Computed values

Y3ScSb2 (Ibam); r2SCAN+rVV10; electrons per atom (filled shells, Y 4d) 2.2; band centre from the Fermi level (filled shells, Y 4d) -1.84 eV; electrons per atom (filled shells, Sc 3d) 1.9; band centre from the Fermi level (filled shells, Sc 3d) -1.24 eV; electrons per atom (filled shells, Sb 5s) 1.5; band centre from the Fermi level (filled shells, Sb 5s) -9.93 eV
triclinic C14H11DyN2O11 (P-1); r2SCAN+rVV10; electrons per atom (filled shells, C 2p) 2.5; band centre from the valence band top (filled shells, C 2p) -5.04 eV; electrons per atom (filled shells, O 2p) 4.8; band centre from the valence band top (filled shells, O 2p) -3.06 eV
tetragonal Hf2FeCoPt2Al2 (P-4m2); DFT-r2SCAN; electrons per atom (filled shells, Hf 5d) 3.1; band centre from the Fermi level (filled shells, Hf 5d) -3.33 eV; electrons per atom (filled shells, Fe 3d) 7.0; band centre from the Fermi level (filled shells, Fe 3d) -1.63 eV; electrons per atom (filled shells, Co 3d) 7.8; band centre from the Fermi level (filled shells, Co 3d) -2.51 eV
monoclinic NaPaBrCl4 (C2/m); r2SCAN+rVV10; electrons per atom (filled shells, Pa 6d) 2.1; electrons per atom (filled shells, Pa 5f) 1.8; band centre from the valence band top (filled shells, Pa 5f) -1.50 eV; electrons per atom (filled shells, Br 4p) 5.2; band centre from the valence band top (filled shells, Br 4p) -3.71 eV; electrons per atom (filled shells, Cl 3p) 5.4
Ga8Al (P-1); DFT-r2SCAN; electrons per atom (filled shells, Ga 4s) 1.2; band centre from the Fermi level (filled shells, Ga 4s) -5.68 eV; electrons per atom (filled shells, Ga 4p) 1.9; band centre from the Fermi level (filled shells, Ga 4p) -4.10 eV; electrons per atom (filled shells, Al 3p) 1.9; band centre from the Fermi level (filled shells, Al 3p) -4.63 eV
monoclinic Cd3AsIBr2 (Pm); r2SCAN+rVV10; electrons per atom (filled shells, Cd 4d) 10; band centre from the valence band top (filled shells, Cd 4d) -8.22 eV; electrons per atom (filled shells, As 4s) 1.8; band centre from the valence band top (filled shells, As 4s) -10.04 eV; electrons per atom (filled shells, As 4p) 4.5; band centre from the valence band top (filled shells, As 4p) -1.49 eV
tetragonal ordered TiNi2Ga0.5Al0.5 (P4/mmm); DFT-r2SCAN; electrons per atom (filled shells, Ga 4p) 2.8; band centre from the Fermi level (filled shells, Ga 4p) -3.70 eV; electrons per atom (filled shells, Al 3p) 2.7; band centre from the Fermi level (filled shells, Al 3p) -3.64 eV
rhombohedral La3Rh7Pt2 (R-3m); DFT-r2SCAN; electrons per atom (filled shells, Pt 5d) 8.9; band centre from the Fermi level (filled shells, Pt 5d) -3.27 eV
monoclinic CaLa2CoO6 (P21/c); r2SCAN+U; electrons per atom (filled shells, La 5d) 1.1; band centre from the valence band top (filled shells, La 5d) -2.27 eV; electrons per atom (filled shells, La 4f) 0.2; band centre from the valence band top (filled shells, La 4f) -1.42 eV; electrons per atom (filled shells, Co 3d) 6.9; band centre from the valence band top (filled shells, Co 3d) -3.37 eV
molysite (FeCl3) (R-3); r2SCAN+U+rVV10; electrons per atom (filled shells, Fe 3d) 5.8; band centre from the valence band top (filled shells, Fe 3d) -5.72 eV; electrons per atom (filled shells, Cl 3p) 5.5; band centre from the valence band top (filled shells, Cl 3p) -1.74 eV
BaAu3Sb (Cmcm); r2SCAN+rVV10; electrons per atom (filled shells, Ba 5p) 6.0; band centre from the Fermi level (filled shells, Ba 5p) -13.67 eV; electrons per atom (filled shells, Au 5d) 9.8; band centre from the Fermi level (filled shells, Au 5d) -4.39 eV; electrons per atom (filled shells, Sb 5s) 1.8; band centre from the Fermi level (filled shells, Sb 5s) -9.43 eV
orthorhombic Ca2LaCuSe4 (Cmcm); r2SCAN+rVV10; electrons per atom (filled shells, La 5d) 1.8; electrons per atom (filled shells, La 4f) 0.2; band centre from the valence band top (filled shells, La 4f) -1.76 eV; electrons per atom (filled shells, Cu 3d) 9.8; band centre from the valence band top (filled shells, Cu 3d) -1.92 eV; electrons per atom (filled shells, Se 4p) 5.1
orthorhombic AcBiPa2O8 (Pmmm); DFT-r2SCAN; electrons per atom (filled shells, O 2p) 4.7; band centre from the valence band top (filled shells, O 2p) -2.58 eV
monoclinic TiMn3 (C2/m); DFT-r2SCAN; electrons per atom (filled shells, Ti 3d) 2.9; band centre from the Fermi level (filled shells, Ti 3d) -1.43 eV; electrons per atom (filled shells, Mn 3d) 5.7; band centre from the Fermi level (filled shells, Mn 3d) -2.84 eV
CdSe (P63/m); r2SCAN+rVV10; electrons per atom (filled shells, Cd 4d) 10; band centre from the valence band top (filled shells, Cd 4d) -7.81 eV; electrons per atom (filled shells, Se 4p) 5.2; band centre from the valence band top (filled shells, Se 4p) -1.80 eV
rhombohedral ordered Rh2As0.8P0.2 (R-3m); DFT-r2SCAN; electrons per atom (filled shells, Rh 4d) 8.3; band centre from the Fermi level (filled shells, Rh 4d) -2.70 eV; electrons per atom (filled shells, As 4s) 1.5; band centre from the Fermi level (filled shells, As 4s) -12.71 eV; electrons per atom (filled shells, As 4p) 3.3; band centre from the Fermi level (filled shells, As 4p) -5.40 eV